First-principles data

1. In-Ga-Zn oxide (amorphous, 5:1:3 metal atomic ratio), O atom (neighbours Ga at 1.89 Å (which has 4 O), Zn at 2.02 Å (4 O), In at 2.24 Å (6 O), In at 2.35 Å (5 O); 3.54 Å from the defect) at an O vacancy with one H 3.7 Å away (charge +1; as H on metal; the missing O was bonded to 3 In and 1 Zn; the metals nearest to the vacant site are Zn at 1.6 Å, In at 2.1 Å, In at 2.6 Å, Zn at 3.0 Å and In at 3.0 Å): HSE06 on r²SCAN geometries (remark: such values missed their lab check; a learned potential made the glass; the sign means little, as η is near 1) quadrupole coupling C_Q of ¹⁷O 1.29 MHz, field-gradient asymmetry η 0.97